Crystal, Space group, Case, Theory, Result
orthorhombic GePu, Pnma, (100)-plane biaxial strain: +1%, PBEsol, longest Pu bond length in the first coordination shell 3.413 angstrom; (100) out-of-plane strain -1.006 %
orthorhombic C2CoPu, Amm2, (001)-plane biaxial strain: +2.25%, PBEsol, longest Pu bond length in the first coordination shell 3.000 angstrom; (001) out-of-plane strain -1.996 %